Compound; Case; Theory; Remark; Result
zircon (ZrSiO4); F–P defect pair (F(O)–P(Si)), in its lowest form at each charge; r2SCAN; not checked against measurements; "relaxation volume ΔV_rel of the 0 charge state 2.2 Å³; rate of change of formation energy with (001) in-plane biaxial tensile strain at charge 0 10 meV/%; strain derivative of the defect formation energy for uniaxial stress along [100] (tensile strain positive), charge state 0, minimum over defect orientations -9 meV/%; rate of change of the formation energy with uniaxial-stress tensile strain along [100], q = 0, highest value over orientations 19 meV/%"
Nd/Ta co-substituted rutile TiO2 (1 Nd and 1 Ta per 8 f.u., each replacing one Ti); lowest arrangement found, stress-free, space group P1, the ideal rutile cell's axes a ≤ b; LDA; "the same calculation in r2SCAN+rVV10 missed its lab check; functionals give different forms of the rutile cell; the cell is polar, so this may be a frozen ferroelectric's response; undoped rutile TiO2 comes out much too soft"; soft-mode fraction of the ionic dielectric constant along a 0.28
polar Pca2₁ phase of Hf0.5Zr0.5O2 with 3.12 cat.% Sr and compensating vacancies on 1.56% of O sites; (111) film at 0% biaxial strain, one quasi-random Zr16Hf15SrO63 cell, uniform polarization reversal with the polar and spacer layers swapping roles; LDA; not checked against measurements; "energy barrier to polarisation reversal, ΔEb 54.1 meV per formula unit; energy of the switched state referenced to the as-built state, dopants staying on the same sites 22.4 meV per formula unit; Psp (half the switching charge along c) 51.9 μC/cm2"
silylated SiO2 (α-cristobalite, (101) face) with 2.4 –OSi(CH₃)₃ and 2.4 residual OH per nm²; "O atom (in a molecule with no bond to the surface; bonded to C and Si; one of 3 alike) of intact adsorbed (3-aminopropyl)triethoxysilane, coverage 0.61 per nm²"; PBEsol ΔSCF on r2SCAN+rVV10 geometries; "its lab check passed, but had no case like this; one of several forms of this termination"; "BE(O 1s) relative to E_vac of the surface prior to adsorption (single-line experimental calibration) 537.04 eV; O 1s BE shift from the substrate signal -0.18 eV"
Zn_Al point defect close to the interface of amorphous Al2O3 on amorphous In3GaZn2O8; 2.3 Å into the amorphous Al2O3 from interface 2, at a site bonded to 4 O, Fermi level at the VBM of amorphous In3GaZn2O8, against hcp Zn and fcc Al; HISS; "one site in one model; a hybrid's energy for a metal is a doubtful reference; not checked against measurements"; "formation energy of the defect with charge q = 0 6.25 eV; formation energy of the defect with charge q = -1 7.40 eV"
Co_4 on clean GaN(10-10); lowest form found, unreacted with the surface; PBEsol; "the same calculation in r2SCAN+rVV10 missed its lab check; the intact adatom is only metastable; the flat form isn't level"; "average adatom–adatom binding energy per atom of the cluster, isolated-adatom reference (positive = attractive) 0.93 eV; E_detach (one atom to an isolated adatom) 1.13 eV"
clean monoclinic HfO2(001) slab; Hf atom (bonded to 4 N, and to 2 O of the surface) of intact adsorbed Hf(NMe2)4, coverage 0.95 per nm²; HSE06 ΔSCF on r2SCAN+rVV10 geometries; "its lab check passed, but had no case like this; the surface is metastable, as it has a lower form; partly dissociated, with a bond stretched by over 18%; includes a rearrangement of the slab; its calibration, in a metal, may not carry over; less sure for a transition metal in a compound"; BE(Hf 4f7/2) relative to E_vac of the surface prior to adsorption (single-line experimental calibration) 21.02 eV
amorphous La2Hf2O7; reaction Hf-O + NH3 → Hf-NH2 + H-O of one molecule with one Hf-O bond, at one 2.03 Å bond picked for a low transition state, with the attacked Hf bonded to 6 O, and the leaving O to 1 Hf and 3 La at angles of 87°, 95° and 96° to the bond; PBE0-D3(BJ) on r2SCAN+rVV10 geometries; "the same calculation in r2SCAN+rVV10 missed its lab check on reaction energies; a learned potential made the glass; other bonds change too; the search is unsure in glasses with a metal; the attacked bond doesn't fully break"; reaction energy relative to the gas-phase molecule and the pristine glass (negative = exothermic) 0.24 eV
the reaction HfF3* → HfF2* + F* on Si-terminated HfSi(210) (axes b < c < a); -; harmonic transition-state theory on rev-vdW-DF2; this method missed its lab check on barriers; "log10 of the forward rate coefficient in s⁻¹ at 200 °C 0.0; log10 of the forward rate coefficient in s⁻¹ at 300 °C 2.2; log10 of the forward rate coefficient in s⁻¹ at 400 °C 3.8; log10 of the reverse reaction rate per site in s⁻¹ at unit coverages and 300 °C 8.6"
freestanding (101)-oriented tetragonal ZrO2 (P42/nmc) thin film with a thickness of 6 cation layers; indexed on a 3.6 × 3.6 × 5.2 Å cell, with 2 H2O taken up on each face, doped with 2 Al for Zr and 1 O vacancy per 45 Å² cell, dopants in the outermost cation layer; PBEsol on r2SCAN+rVV10 geometries; "the same calculation in r2SCAN+rVV10 missed its lab check; includes a lasting rearrangement of the host; the doped film is only metastable with the dopants in the middle"; E(Al in the given layer) − E(Al at the film center) -0.921 eV per Al
a single B adatom on monolayer h-BN; -; r2SCAN+rVV10; not checked against measurements; atomic adsorption energy with respect to the isolated atom (negative means binding) -0.657 eV
perfect crystal of hcp Ru; pulled normal to (20-21) at 0 K with the lateral lattice held and no shear, in its smallest cell, which allows no slip, tension positive; PBEsol; -; "σn at ε = 18% 51.6 GPa; σn at ε = 21% 51.8 GPa; σn at ε = 21.75% 51.6 GPa; σn at ε = 22.5% 51.3 GPa; σn at ε = 24% 50.4 GPa; σn at ε = 27% 47.9 GPa"